DFT results

Task: estimate the DFT-r2SCAN result for InMgZn in F-43m, No. 216.
Answer: a-axis length 6.374 Å, mass per unit volume 5.246 g/cc, mean distance to the closest neighbouring atom 2.760 Å and mean nearest-neighbour (NN) distance of zinc for a coordination number of 8 2.760 Å

Task: estimate the DFT-HSE06 result for MgPb2SnTe4 in R3m, No. 160 (-2% equibiaxial strain in (11-20)).
Answer: a-axis length 4.434 Å, c 43.10 Å, mass per unit volume 7.122 g/cc, mean distance to the closest neighbouring atom 3.061 Å, distance from tellurium to the closest atom in its first coordination shell 2.928 Å and first-shell Te bond distance (max.) 3.256 Å

Task: estimate the DFT-HSE06 result for ordered LiNbSe1.5S0.5 in P3m1, No. 156.
Answer: a-axis length 3.452 Å, c 13.40 Å, mass per unit volume 5.630 g/cc and mean distance to the closest neighbouring atom 2.574 Å

Q: What does DFT-r2SCAN give for ordered Cd0.4Hg0.6S0.6Se0.4 in Imm2, No. 44 (+2.4% equibiaxial strain in (001))?
A: The a-axis length is 4.359 Å, the b lattice parameter is 4.363 Å, the c is 28.79 Å, the mass per unit volume is 6.556 g/cc, the mean distance to the closest neighbouring atom is 2.592 Å and the distance from mercury to the closest atom in its first coordination shell is 2.583 Å.